compound & system & theory & remark & result \\
\hline
near-interfacial H_i defect in an a-Al$_2$O$_3$/a-InGaZnO$_4$ stack & amorphous Al$_2$O$_3$ layer, 5.2 Å away from interface 2, bonded to 1 oxygen when the charge is +1 and to 1 aluminum when it is -1 & HISS & one site in one model; the same calculation in HSE06 missed its lab check & effective correlation energy U (charge 0) -3.77 eV \\
substitutional N at the O site in a-InGaZnO with In:Ga:Zn = 2:3:1 & at an O site originally bonded to Ga at 1.86 Å, In at 2.05 Å, Ga at 2.23 Å & DFT-r2SCAN & a learned potential made the glass; not checked against measurements, and a related check on crystals missed; a single hole may be bound too weakly; one site in one model; may include the glass's own relaxation & effective correlation energy U -0.23 eV \\
O-site N in amorphous In-Zn mixed oxide ([In]:[Zn] = 2:1) & at an O site with original Zn–O bonds of 1.96 and 2.04 Å and In–O bonds of 2.13 and 2.20 Å & DFT-HSE06 & a learned potential made the glass; not checked against measurements, and a related check on crystals missed; a single hole may be bound too weakly; one site in one model & effective correlation energy U -0.16 eV \\
vacant Si site near the interface between a pseudomorphic Si$_{0.5}$Ge$_{0.5}$ layer and its Si(001) substrate & 2.1 Å deep in Si$_{0.5}$Ge$_{0.5}$ from interface 1, site coordinated by 2 Ge and 2 Si & HISS & one site in one model; a nearby site is lower; a lower state of another sort isn't counted; the same calculation in HSE06 missed its lab check & effective correlation energy U (charge -1) 0.25 eV \\
a Si dangling bond (backed by three Si) near the interface of Al2O3/SiO2 on Si(001) & 0.5 Å into the Si from interface 1, the upper (001) face of Si against SiO2 & DFT-HSE06 & one site in one model; this method failed its lab check & effective correlation energy U (charge 0) 0.95 eV \\
O-site N in amorphous Ga-Zn mixed oxide ([Ga]:[Zn] = 1:1) & at an O site with original Ga–O bonds of 1.92 and 1.96 Å and Zn–O bonds of 2.00 and 2.21 Å & DFT-HSE06 & a learned potential made the glass; not checked against measurements, and a related check on crystals missed; a single hole may be bound too weakly; one site in one model & effective correlation energy U 0.23 eV \\
O-site N in amorphous In-Zn mixed oxide ([In]:[Zn] = 1:5) & O site with Zn–O = 1.94 Å and In–O = 2.09, 2.25 Å before defect formation & HSE06 (relaxed in HSE06) & a learned potential made the glass; not checked against measurements, and a related check on crystals missed; one site in one model; may include the glass's own relaxation & effective correlation energy U -0.83 eV \\
peroxide O-O dimer (self-trapped holes, defect charge +2) in amorphous In-Ga-O (1:2 In:Ga) & on atoms within a few Å of an O site at the top of the valence band, originally bonded to Ga at 1.81 Å, Ga at 1.86 Å & DFT-HSE06 & a learned potential made the glass; not checked against measurements, and a related check on crystals missed; a single hole may be bound too weakly; one site in one model & effective correlation energy U -0.46 eV \\
interstitial H near the interface of amorphous Al2O3 on amorphous SiO2 & 1.5 Å into the amorphous SiO2 from interface 2, bonded to 1 O at charge +1, bonded to 1 Al at charge -1 & DFT-HSE06 & one site in one model; its depth differs with its charge; this method missed its lab check & effective correlation energy U (charge 0) -3.90 eV \\
H_i close to the Si(001)–Si$_4$O$_5$N$_2$ boundary & 0.5 Å deep in the amorphous Si$_4$O$_5$N$_2$ measured from interface #1, number of Si bonds 1 for charge +1 e and 1 for charge -1 e & TASK & one site in one model; includes a wider rearrangement of the stack; a lower state of another sort isn't counted; the H stays a proton, with its electrons on the stack's own atoms; not converged with the cell's size; the same calculation in HSE06 missed its lab check & effective correlation energy U (charge 0) -1.33 eV \\
a Ga vacancy near the interface of pseudomorphic Al0.5Ga0.5N on GaN(0001) & 6.0 Å into the Al0.5Ga0.5N from interface 2, the N face, (000-1), of GaN against Al0.5Ga0.5N, at a site bonded to 4 N & DFT-HSE06 & one site in one model; the defect moves or rebonds away from this site; a broken-symmetry spin state; this method missed its lab check & effective correlation energy U (charge +2) -0.67 eV; effective correlation energy U (charge +1) 0.31 eV \\
N occupying the oxygen site in a-Ga$_2$O$_3$ & at an O site with original Ga–O bond lengths of 1.83, 1.91 and 1.92 Å & DFT-r2SCAN & a learned potential made the glass; not checked against measurements, and a related check on crystals missed; a single hole may be bound too weakly; one site in one model & effective correlation energy U 0.95 eV \\